DFT results

Co<sub>2</sub>CuAgF<sub>6</sub> (space group P2<sub>1</sub>/m)
functional: PBE+U
average volume per atom: 12.7 Å³ per atom

Al<sub>2</sub>InBP<sub>4</sub> (space group P3m1)
functional: r²SCAN
average volume per atom: 19.5 Å³ per atom

Ti3Nb5C4 (space group P3m1)
functional: PBE
average volume per atom: 13.6 Å³ per atom

Al<sub>4</sub>FeHgSe<sub>8</sub> (space group F-43m)
functional: PBEsol
average volume per atom: 21.8 Å³ per atom

VTaSc<sub>2</sub>O<sub>8</sub> (space group I-4)
functional: r²SCAN
average volume per atom: 10.7 Å³ per atom

Nb<sub>2</sub>RbO<sub>5</sub> (space group Cmmm)
functional: rev-vdW-DF2
average volume per atom: 12.9 Å³ per atom

In<sub>3</sub>AsSb<sub>2</sub> (space group Imm2), +2.25% (001) biaxial strain
functional: r2SCAN+D3(BJ)-ATM
average volume per atom: 33.1 Å³ per atom

BaLiAs (space group P-6m2), -1.2% (0001) biaxial strain
functional: RPBE
average volume per atom: 28.2 Å³ per atom

NiCo<sub>3</sub>Fe<sub>4</sub> (space group Cmmm), uniaxial strain ∥ [010]: -0.75%
functional: SevenNet-0 (machine-learned potential)
remark: doubtful: it relaxed to a cell whose proportions differ from the given one's by over 8%
average volume per atom: 11.5 Å³ per atom

Ru4PdNi3Si4 (space group Pm)
functional: PET-OMat-S (machine-learned potential)
average volume per atom: 12.6 Å³ per atom

rock-salt hafnium monoxide
functional: LDA
average volume per atom: 11.2 Å³ per atom

WGeSi (space group I4mm), +1.5% (100) biaxial strain
functional: PBEsol
average volume per atom: 14.5 Å³ per atom